Rb4IrS4 [C2/m, No. 12] by GGA-PBEsol (remark: not the ground state) → formation energy per atom -0.73 eV/atom
Pb4Zn2Se5Te [P3m1] by GGA-PBEsol → formation energy per atom -0.36 eV/atom
PbFe2Cl6 [P-31m] by r2SCAN meta-GGA → formation energy per atom -1.12 eV/atom
W2Mo8AlNi [P-1, No. 2] by PET-OMat-S (machine-learned potential) → formation energy per atom 0.03 eV/atom
Cs2TlBiCl6 [Fm-3m, No. 225] by vdW-DF2 → formation energy per atom -1.88 eV/atom
CuIn2BiSe2 [I-4m2, No. 119] by DFT-LDA (remark: doubtful: it includes the strain energy of another functional's geometry) → formation energy per atom -0.17 eV/atom
Cd6S2SeTe3 [Cm] by PET-OMAD-S+D3(BJ) (machine-learned potential) → formation energy per atom -0.41 eV/atom
CaYFe2O5 [P4/mmm, No. 123] by HSE06 hybrid DFT → formation energy per atom -2.40 eV/atom